* ordered In0.25Al0.75N [No. 6], neutral Va_N (site 3 of 4), cell size N_atoms = 32: DFT (PBE) average displacement of first-nearest-neighbor atoms away from the defect site 0.016 angstrom, largest displacement of a host atom 0.393 angstrom
* CuBiOTe [No. 129], neutral Va_Te, cell size N_atoms = 32: DFT (PBEsol) average displacement of first-nearest-neighbor atoms away from the defect site -0.320 angstrom, largest displacement of a host atom 0.321 angstrom
* L21 Ni2ZnGe, neutral Va_Ge, cell size N_atoms = 32: r2SCAN meta-GGA average displacement of first-nearest-neighbor atoms away from the defect site 0.057 angstrom, largest displacement of a host atom 0.098 angstrom
* LaAlO3 (lanthanum aluminum oxide) [No. 63], neutral Va_Al (site 2 of 2), cell size N_atoms = 30: DFT (PBEsol) average displacement of first-nearest-neighbor atoms away from the defect site 0.085 angstrom, largest displacement of a host atom 0.254 angstrom
* α-titanium nitride bromide, neutral Va_Ti, cell size N_atoms = 24: PBE+D3(BJ) average displacement of first-nearest-neighbor atoms away from the defect site 0.112 angstrom, largest displacement of a host atom 0.204 angstrom
* CdZn5S5Se [No. 156], neutral Va_S (site 5 of 5), cell size N_atoms = 36: DFT (PBE) average displacement of first-nearest-neighbor atoms away from the defect site -0.277 angstrom, largest displacement of a host atom 0.514 angstrom
* SnGeO4 [Cmmm], neutral Sn vacancy, 24-atom cell: DFT (PBEsol) average displacement of first-nearest-neighbor atoms away from the defect site 0.040 angstrom, largest displacement of a host atom 0.149 angstrom
* chalcopyrite AgGaS2 [I-42d], neutral Ga vacancy, 32-atom cell: DFT (PBEsol) average displacement of first-nearest-neighbor atoms away from the defect site -0.113 angstrom, largest displacement of a host atom 0.237 angstrom
* ordered Cd0.5Hg0.5Te [No. 115], neutral Te_Hg, cell size N_atoms = 32: DFT (PBE) average displacement of first-nearest-neighbor atoms away from the defect site 0.139 angstrom, largest displacement of a host atom 0.309 angstrom
* Nb2CN [Pmm2], neutral C-on-N antisite, 32-atom cell: DFT (PBEsol) average displacement of first-nearest-neighbor atoms away from the defect site 0.000 angstrom, largest displacement of a host atom 0.011 angstrom
* Ti2NbMoN4 [No. 164], neutral Va_N (next to 3 Nb and 3 Ti), cell size N_atoms = 32: r2SCAN meta-GGA average displacement of first-nearest-neighbor atoms away from the defect site 0.067 angstrom, largest displacement of a host atom 0.130 angstrom
* Bi2Te3 [R-3m], neutral Bi-on-Te antisite (6-fold site), 35-atom cell: PBE+D3(BJ) average displacement of first-nearest-neighbor atoms away from the defect site -0.015 angstrom, largest displacement of a host atom 0.052 angstrom
* SnPb3Se4 [No. 221], neutral Va_Sn, cell size N_atoms = 32: DFT (PBEsol) average displacement of first-nearest-neighbor atoms away from the defect site 0.183 angstrom, largest displacement of a host atom 0.183 angstrom
* ordered Si0.5Sn0.5 [No. 1], neutral Va_Sn (site 3 of 4), cell size N_atoms = 32: DFT-LDA average displacement of first-nearest-neighbor atoms away from the defect site -0.529 angstrom, largest displacement of a host atom 0.607 angstrom
* AuIn4 [No. 139], neutral Va_Au, cell size N_atoms = 25: r2SCAN meta-GGA average displacement of first-nearest-neighbor atoms away from the defect site -0.047 angstrom, largest displacement of a host atom 0.374 angstrom
* InGaAlAs3 [No. 156], neutral In_Al, cell size N_atoms = 24: DFT (PBEsol) average displacement of first-nearest-neighbor atoms away from the defect site 0.119 angstrom, largest displacement of a host atom 0.141 angstrom
* B2AsSb [No. 115], neutral Va_Sb, cell size N_atoms = 32: DFT (PBE) average displacement of first-nearest-neighbor atoms away from the defect site -0.189 angstrom, largest displacement of a host atom 0.766 angstrom
* HfZr6C2N5 [P1], neutral Zr vacancy (site 5 of 6), 28-atom cell: DFT (PBE) average displacement of first-nearest-neighbor atoms away from the defect site 0.113 angstrom, largest displacement of a host atom 0.140 angstrom
* Co3NiSi8 [No. 221], neutral Va_Si, cell size N_atoms = 24: r2SCAN meta-GGA average displacement of first-nearest-neighbor atoms away from the defect site -0.008 angstrom, largest displacement of a host atom 0.028 angstrom
* PtAuSn8 [No. 5], neutral Pt_Sn (site 2 of 2), cell size N_atoms = 30: r2SCAN meta-GGA average displacement of first-nearest-neighbor atoms away from the defect site -0.102 angstrom, largest displacement of a host atom 0.933 angstrom
* Cd5ZnSSe5 [No. 6], neutral Va_Cd (site 5 of 5), cell size N_atoms = 24: DFT (PBE) average displacement of first-nearest-neighbor atoms away from the defect site -0.109 angstrom, largest displacement of a host atom 0.174 angstrom
* YCoGa5 [No. 123], neutral Va_Ga (12-fold site), cell size N_atoms = 28: DFT (PBE) average displacement of first-nearest-neighbor atoms away from the defect site -0.028 angstrom, largest displacement of a host atom 0.056 angstrom
* Li2GeTeO6 [No. 146], neutral Te_Li (3-fold site), cell size N_atoms = 40: DFT (PBE) average displacement of first-nearest-neighbor atoms away from the defect site 0.184 angstrom, largest displacement of a host atom 0.306 angstrom
* Ga2AlP3 [No. 156], neutral P_Ga (site 2 of 2), cell size N_atoms = 24: DFT-LDA average displacement of first-nearest-neighbor atoms away from the defect site -0.024 angstrom, largest displacement of a host atom 0.133 angstrom
* In3Ga2P4As [No. 8], neutral Va_Ga (next to 4 P), cell size N_atoms = 30: DFT (PBEsol) average displacement of first-nearest-neighbor atoms away from the defect site -0.173 angstrom, largest displacement of a host atom 0.591 angstrom
* FePt4Ni3 [No. 115], neutral Fe_Ni (next to 4 Ni and 8 Pt), cell size N_atoms = 32: DFT-LDA average displacement of first-nearest-neighbor atoms away from the defect site -0.004 angstrom, largest displacement of a host atom 0.009 angstrom
* wurtzite ZnTe [P63mc], neutral Te vacancy, 36-atom cell: DFT (PBEsol) average displacement of first-nearest-neighbor atoms away from the defect site -0.126 angstrom, largest displacement of a host atom 1.189 angstrom
* L12 Ni3Fe [Pm-3m], neutral Ni vacancy, 32-atom cell: DFT (PBEsol) average displacement of first-nearest-neighbor atoms away from the defect site -0.029 angstrom, largest displacement of a host atom 0.064 angstrom
* Cs2LiGaF6 [P-3m1], neutral Cs vacancy, 30-atom cell: DFT (PBEsol) average displacement of first-nearest-neighbor atoms away from the defect site 0.056 angstrom, largest displacement of a host atom 0.113 angstrom
* B20 cobalt monosilicide [No. 198], neutral Va_Si, cell size N_atoms = 32: DFT (PBEsol) average displacement of first-nearest-neighbor atoms away from the defect site -0.018 angstrom, largest displacement of a host atom 0.084 angstrom
* ordered Hf0.75Zr0.25O2 [No. 111], neutral Va_Hf (site 1 of 2), cell size N_atoms = 24: r2SCAN meta-GGA average displacement of first-nearest-neighbor atoms away from the defect site 0.026 angstrom, largest displacement of a host atom 0.284 angstrom
* Zn6S2Se3Te [P3m1], neutral Se-on-S antisite (site 2 of 2), 36-atom cell: DFT (PBEsol) average displacement of first-nearest-neighbor atoms away from the defect site 0.091 angstrom, largest displacement of a host atom 0.109 angstrom